Simulation summary

[hybrid DFT (HSE06)] L12 InPt3, +1.6% axial strain in the [110] direction: theoretical band-gap energy = 0.00 eV; vs experiment: unstrained InPt3 (Cu3Au type, Pm-3m): band gap 0 eV (a metal, no gap)